Calculated properties

r²SCAN+U run on monoclinic CoHoB5O10 (P21/c) finished: electrons per atom (filled shells, Ho 5d) = 1.1, band centre from the valence band top (filled shells, Ho 5d) = -3.52 eV, electrons per atom (filled shells, Co 3d) = 7.2, band centre from the valence band top (filled shells, Co 3d) = -2.23 eV, electrons per atom (filled shells, B 2p) = 1.1, band centre from the valence band top (filled shells, B 2p) = -5.78 eV
r²SCAN+U run on tetragonal Ta2CeCsO7 (P4/mmm) finished: electrons per atom (filled shells, Cs 5p) = 6.0, band centre from the valence band top (filled shells, Cs 5p) = -7.71 eV, electrons per atom (filled shells, Ce 5d) = 1.1, band centre from the valence band top (filled shells, Ce 5d) = -4.35 eV, electrons per atom (filled shells, Ce 4f) = 1.2, band centre from the valence band top (filled shells, Ce 4f) = -0.21 eV
r²SCAN run on Cu7GaSi2 (I4/mmm) finished: electrons per atom (filled shells, Cu 3d) = 9.7, band centre from the Fermi level (filled shells, Cu 3d) = -3.59 eV, electrons per atom (filled shells, Ga 4s) = 1.4, band centre from the Fermi level (filled shells, Ga 4s) = -7.13 eV, electrons per atom (filled shells, Ga 4p) = 2.8, band centre from the Fermi level (filled shells, Ga 4p) = -3.82 eV
r²SCAN run on monoclinic InAu2Pd2 (C2/m) finished: electrons per atom (filled shells, Pd 4d) = 9.4, band centre from the Fermi level (filled shells, Pd 4d) = -2.55 eV, electrons per atom (filled shells, Au 5d) = 9.7, band centre from the Fermi level (filled shells, Au 5d) = -4.63 eV, electrons per atom (filled shells, In 5s) = 1.2, band centre from the Fermi level (filled shells, In 5s) = -6.59 eV
r²SCAN+rVV10 run on monoclinic MgKSbTe3 (P21/m) finished: electrons per atom (filled shells, K 3p) = 6.0, band centre from the valence band top (filled shells, K 3p) = -14.08 eV, electrons per atom (filled shells, Sb 5s) = 1.9, band centre from the valence band top (filled shells, Sb 5s) = -8.37 eV, electrons per atom (filled shells, Sb 5p) = 2.7, electrons per atom (filled shells, Te 5s) = 1.9
r²SCAN run on Ba2Ti4O9F2 (C2/m) finished: electrons per atom (filled shells, F 2p) = 5.8, band centre from the valence band top (filled shells, F 2p) = -2.99 eV
r²SCAN+rVV10 run on Tl9BiTe6 (I4/m) finished: electrons per atom (filled shells, Te 5s) = 1.8, band centre from the valence band top (filled shells, Te 5s) = -10.58 eV, electrons per atom (filled shells, Te 5p) = 4.3, band centre from the valence band top (filled shells, Te 5p) = -1.94 eV
r²SCAN run on Sr2LaY (P4mm) finished: electrons per atom (filled shells, La 5d) = 2.5, band centre from the Fermi level (filled shells, La 5d) = -0.75 eV, electrons per atom (filled shells, La 4f) = 0.1, band centre from the Fermi level (filled shells, La 4f) = -0.57 eV, electrons per atom (filled shells, Y 4d) = 1.9, band centre from the Fermi level (filled shells, Y 4d) = -0.73 eV
r²SCAN+rVV10 run on Sr6Bi3P (P21/c) finished: electrons per atom (filled shells, Bi 6s) = 1.8, band centre from the valence band top (filled shells, Bi 6s) = -9.55 eV, electrons per atom (filled shells, Bi 6p) = 4.9, band centre from the valence band top (filled shells, Bi 6p) = -0.93 eV, electrons per atom (filled shells, P 3p) = 5.0, band centre from the valence band top (filled shells, P 3p) = -1.38 eV
r²SCAN run on orthorhombic Zn2CuGd (Cmcm) finished: electrons per atom (filled shells, Gd 5d) = 2.8, band centre from the Fermi level (filled shells, Gd 5d) = -2.29 eV, electrons per atom (filled shells, Gd 4f) = 7.1, band centre from the Fermi level (filled shells, Gd 4f) = -5.33 eV, electrons per atom (filled shells, Cu 3d) = 9.7, band centre from the Fermi level (filled shells, Cu 3d) = -3.36 eV
r²SCAN+rVV10 run on orthorhombic SbNS2Cl6 (Immm) finished: electrons per atom (filled shells, Sb 5s) = 1.3, band centre from the valence band top (filled shells, Sb 5s) = -10.34 eV, electrons per atom (filled shells, Sb 5p) = 1.4, band centre from the valence band top (filled shells, Sb 5p) = -4.12 eV, electrons per atom (filled shells, N 2p) = 3.0, band centre from the valence band top (filled shells, N 2p) = -5.84 eV
r²SCAN run on triclinic AlInCu2Se2S2 (P1) finished: electrons per atom (filled shells, Se 4p) = 4.7, band centre from the valence band top (filled shells, Se 4p) = -3.61 eV, electrons per atom (filled shells, S 3p) = 4.8, band centre from the valence band top (filled shells, S 3p) = -4.27 eV